formula & case & theory & remark & result \\
\hline
bare Al(111) & ordered monolayer of the phosphonic acid C8H19O3P (R-PO(OH)2 → RPO3* + H2, R = octyl), 4.15 molecules per nm², 2 per cell & rev-vdW-DF2 & this kind of calculation missed its lab check & z_max(molecules) − z_max(uncoated surface), excluding H atoms 10.4 Å \\
C6H6/Ir(100) & - & detailed balance with unit sticking on rev-vdW-DF2 & this method missed its lab check on binding energies & log₁₀ of the desorption rate coefficient in s⁻¹ at 200 °C -15.5; log₁₀ of the desorption rate coefficient in s⁻¹ at 300 °C -9.8; log₁₀ of the desorption rate coefficient in s⁻¹ at 400 °C -5.8 \\
NH2(ads) on PF3-precovered Ru(0001) with a PF3 areal density of 2.9 × 10^14 cm⁻² & 1.02 nm² cell & rev-vdW-DF2 & - & minimum adsorbate–surface N–Ru distance 2.11 Å; intramolecular N–H bond length of the adsorbed species 1.03 Å \\
CF3 adsorbed on Si(111), with one H on each top Si atom & coverage 0.87 per nm², intact & r2SCAN+rVV10 & at best metastable, as a reacted form is lower in r2SCAN+rVV10; a bond of the surface opens & shortest C-Si bond length between adsorbate and surface 1.97 Å; maximum change in C–F bond length upon adsorption 0.036 Å \\
vapor-phase Si2H6 addition to WOF4 producing W(SiH3O)(SiH3)F4 & - & ωB97M-V//ωB97X-D3(BJ) (ωB97X-V for some structures) & - & Eckart κ(T) for the highest transition state at T = 100 °C 1; Eckart κ(T) for the highest transition state at T = 200 °C 1; Eckart κ(T) for the highest transition state at T = 300 °C 1; Eckart κ(T) for the highest transition state at T = 400 °C 1 \\
outward diffusion of C at the Al/Rh-terminated RhAl(110) surface & 1.3 C atoms/nm², from its most stable site 2.15 to 4.3 Å deep to that up to 2.15 Å deep & BEEF-vdW on rescaled rev-vdW-DF2 geometries & not checked against measurements; not the effective barrier, as the route passes a lower minimum that would trap the atom & transition-state energy relative to the initial state, excluding zero-point energy 0.75 eV \\
V_In centre in the near-interface region of Al2O3 on cation-terminated In0.5Ga0.5As(001) & 3.3 Å into the In0.5Ga0.5As from interface 2, the lower cation-terminated (001) face of In0.5Ga0.5As against Al2O3, at a site bonded to 4 As & TASK & one site in one model; one charge is only metastable; includes a wider rearrangement of the stack; the defect moves or rebonds away from this site; the same calculation in HSE06 missed its lab check & Fermi level position above the In0.5Ga0.5As VBM where the stable charge state changes between 0 and -1 -0.33 eV \\
near-interface Zn_Hf in an a-HfO2/a-InGaZn4O7 stack & 5.9 Å into the amorphous HfO2 from interface 1, at a site bonded to 6 O, Fermi level at the VBM of amorphous InGaZn4O7, against hcp Zn and hcp Hf & DFT-HSE06 & one site in one model; includes a wider rearrangement of the stack; not converged with the cell's size; a hybrid's energy for a metal is a doubtful reference; not checked against measurements & formation energy of the 0 charge state 9.32 eV \\